At the r²SCAN level, the C11b MoSi2(110)/TaN(111)/C11b MoSi2(110) junction with 7 atomic layers of N-terminated rock-salt TaN (listed from the bottom up, matched at 3:7:3 surface cells, strained by up to 3.3%, each crystal's close-packed rows turned from the last one's by 19° then 19°) (remark: this method missed its lab check; an idealized interface) shows a Wad between TaN and the overlying MoSi2 of 1.10 J/m².
According to HSE, polar orthorhombic (Pca21) ZrO2 with Ca on 6.25% of the cation sites and compensating vacancies on 3.12% of the O sites (stress-free, one quasi-random Zr30Ca2O62 cell, single domain, axis 1 the long one and 3 along the polarization as counted from fluorite) (remark: not checked against measurements; the polar phase is strongly distorted) has a piezoelectric modulus e33 of 0.19 C/m2, a piezoelectric modulus e31 of 0.91 C/m2, a piezoelectric modulus e32 of -1.17 C/m2, a piezoelectric modulus e15 of 0.14 C/m2 and a piezoelectric modulus e24 of 0.83 C/m2.
According to r²SCAN with HSE06 band edges, a Sn atom occupying a Hf lattice site in ferroelectric orthorhombic HfO2 (remark: such peaks were too low in GaN) has a luminescence band maximum for radiative capture of a hole by the defect with charge -2 of 3.04 eV.
At the rev-vdW-DF2 level, NH3 adsorbed on Ru(0001) precovered with 2.5 acac per nm² (1.59 nm² cell, acac: acetylacetonate) shows a net charge of the adsorbed species by Bader analysis of 0.18 e, a change in surface work function after adsorption of -0.05 eV and a largest harmonic frequency of the adsorbed species of 3221 cm⁻¹.